Q: What does PET-MAD (a learned potential) give for oxygen on a monolayer of Rh on Os(0001) at -1.3% strain?
A: The E_ads(O) at 1/4 ML is -2.70 eV, the ΔE_ads(O, 1/4 → 1/2 ML) is -2.20 eV, the incremental adsorption energy of O from 1/2 to 1 ML coverage is -1.09 eV and the frequency of the oxygen vibration normal to the surface at 1/4 ML coverage is 477 cm⁻¹.

Q: What does r²SCAN give for the C-decorated (112̄4) grain boundary of Ru (interstitial site no. 3)?
A: The segregation energy per point defect is -0.4 eV, the grain boundary energy is 1.74 J/m2, the grain boundary expansion is 0.546 Å and the RA is 0.655 fΩ m².

Q: What does kinetic Monte Carlo on BEEF-vdW (VASP) give for O/Rh(1 ML)/Ir(111) (30 L O₂ dosed at 200 K)?
A: The oxygen coverage is 0.49 ML.

Task: estimate the HSE06+SOC result for Sn for Ge in plane 2 (site 4, with 2 Ge and 2 Si as neighbours) at a contact of amorphous Ni0.50(Si,Ge)0.50 on Si0.5Ge0.5, sample 2.
Answer: segregation energy relative to the bulk -0.05 eV and change in electron Schottky barrier height -0.021 eV

Q: What does r2SCAN (CP2K, on a learned potential's structure, mesh: 2) give for the B jump along Si(0)-Si(2+)-O in model A of the SiO₂/Si(001) interface (entry 47, Si-Si distance 2.36 Å, Si-O-Si angle 147°) with a net charge of +1?
A: The form. energy (ref. atom in c-Si and same-charge host) is 2.22 eV.

Task: estimate the r²SCAN result for a Σ27(115) grain boundary in Cu with O in hole 1 and O in hole 2.
Answer: grain boundary expansion 1.44 Å and RA 2.493 fΩ m²

Task: estimate the r2SCAN (our DFT code, on VASP's structure) result for a-Ti₀.₅₀Si₀.₅₀/Si (contact sample 14, dopant: P_Si, plane 5, site 4, NN: 4 Si).
Answer: segregation energy relative to the bulk -0.08 eV and change in electron Schottky barrier height -0.636 eV

Task: estimate the r²SCAN result for P for Si in plane 1 (site 3, with 2 Ni and 2 Si as neighbours) at a contact of amorphous Ni0.50Si0.50 on Si, sample 2.
Answer: dopant-induced volume change 0.403 Å³, post-dopant-removal residual energy 0.0013 eV and absolute value of the volume change that persists after the dopant is removed 0.033 Å³

Q: What does HSE06 (our DFT code, unrelaxed, spin orbit: False) give for a-Mo₀.₃₃Si₀.₆₇/Si (contact sample 2, dopant: Sn_Si, plane 3, site 3, NN: 4 Si)?
A: The segregation energy relative to the bulk is -0.17 eV and the change in electron Schottky barrier height is -0.008 eV.

Q: What does HSE06 (our DFT code, unrelaxed) give for a-Ti₀.₅₀Si₀.₅₀/Si (contact sample 5, dopant: B_Si, plane 3, site 1, NN: 4 Si)?
A: The segregation energy relative to the bulk is -1.26 eV and the change in electron Schottky barrier height is 0.472 eV.

Task: estimate the HSE06+SOC result for substitutional Se on the Si site (site 1, 3 Ge and 1 Si neighbors) in the film of an amorphous Ti₀.₅₀(Si,Ge)0.50 contact on Si₀.₅Ge₀.₅ (wide sample 6).
Answer: segregation energy relative to the bulk -1.99 eV and change in electron Schottky barrier height -0.191 eV

Q: What does r2SCAN (VASP) give for O/Mo(110) (3 L O₂ at 350 K)?
A: The Ead of the most recently adsorbed O atoms is -4.44 eV and the average adsorption energy per O atom is -4.36 eV.

Task: estimate the kinetic Monte Carlo on r2SCAN (VASP) result for oxygen adsorbed on +2%-strained Ru(0001) after dosing 1000 L O₂ at 600 K.
Answer: oxygen coverage 0.81 ML

Q: What does a tunnelling model on HSE06+SOC give for P for Si in plane 1 (site 1, with 2 Ti, 1 Ge and 3 Si as neighbours) at a contact of amorphous Ti0.50(Si,Ge)0.50 on Si0.5Ge0.5, sample 4?
A: The log10(ρc [Ω·cm²]) is -8.84.

Q: What does r²SCAN give for the O-decorated (101̄1) grain boundary of Ru (interstitial site no. 2)?
A: The segregation energy per point defect is -1.55 eV, the grain boundary energy is -1.31 J/m2, the grain boundary expansion is 0.640 Å and the RA is 0.57 fΩ m².

Q: What does CCSD(T) at the basis limit give for the insertion of AlF into the H₃Si–SiH₂OH bond?
A: The activation barrier for insertion is 124.90 kJ/mol, the net energy change from reactants to products is -48.55 kJ/mol and the singlet–triplet gap of the inserting species is 321.59 kJ/mol.

Task: estimate the the mean of r2SCAN and BEEF-vdW result for chemisorbed O on 1 ML Ir/Os(0001).
Answer: E_ads(O) at 1/4 ML -1.47 eV, ΔE_ads(O, 1/4 → 1/2 ML) -1.21 eV, incremental adsorption energy of O from 1/2 to 1 ML coverage -0.26 eV, adsorption-induced work-function shift ΔΦ at θ = 1/4 ML 0.50 eV, frequency of the oxygen vibration normal to the surface at 1/4 ML coverage 491 cm⁻¹ and energy to exchange the top two layers with adsorbed oxygen -0.044 eV atom⁻¹

Q: What does r²SCAN give for Al_Si at the a-Ti₀.₅₀Si₀.₅₀/Si contact (plane 5, site 3, 4 Si neighbours, wide sample 3)?
A: The dopant-induced volume change is 3.29 Å³, the post-dopant-removal residual energy is 0.00017 eV and the absolute value of the volume change that persists after the dopant is removed is 0.28 Å³.

Q: What does HSE06 (VASP, on relaxed structures, arrangements: 3) give for the O–Si⁴⁺–O migration pathway for P around site 100 of amorphous SiO₂ sample A (Si–O–Si angles of 144° and 140°)?
A: The formation energy E_f relative to the atom in bulk crystalline Si is 3.85 eV.

Task: estimate the HSE06 result for the oxygen diffusion step along O–Si(IV)–O at the interface between (001) silicon and SiO₂ (model B, around site no. 12, with Si–O–Si angles of 138° and 133°) under a strain of +2.0%.
Answer: formation energy E_f relative to the atom in bulk crystalline Si 4.76 eV, reaction energy of the hop -0.470 eV and migration barrier Em 1.44 eV

Q: What does r²SCAN give for the arsenic dopant replacing germanium at site 3 of atomic plane 4 (coordinated by 1 Ge and 3 Si) at the interface between Si₀.₅Ge₀.₅ and amorphous Ti₀.₅₀(Si,Ge)0.50, sample 2?
A: The dopant-induced volume change is 3.38 Å³, the post-dopant-removal residual energy is 0.0046 eV and the absolute value of the volume change that persists after the dopant is removed is 1.2 Å³.

Task: estimate the MP2 (Psi4, basis: jun-cc-pV(Q+d)Z) result for the insertion of BF into ClH2Si-Cl.
Answer: net energy change from reactants to products -178.45 kJ/mol

Task: estimate the the mean of r2SCAN and BEEF-vdW result for chemisorbed O on 1 ML Mo/Re(0001).
Answer: E_ads(O) at 1/4 ML -4.36 eV, ΔE_ads(O, 1/4 → 1/2 ML) -4.22 eV, incremental adsorption energy of O from 1/2 to 1 ML coverage -3.42 eV, adsorption-induced work-function shift ΔΦ at θ = 1/4 ML 0.00 eV, frequency of the oxygen vibration normal to the surface at 1/4 ML coverage 516 cm⁻¹ and energy to exchange the top two layers with adsorbed oxygen 0.48 eV atom⁻¹

Task: estimate the HSE06+SOC result for the amorphous Ti₀.₅₀(Si,Ge)0.50 contact to Si₀.₅Ge₀.₅ with In replacing Ge in the film (wide sample 4, site 11, neighbouring atoms 4 Ti, 2 Ge and 1 Si).
Answer: segregation energy relative to the bulk -1.01 eV and change in electron Schottky barrier height 0.02 eV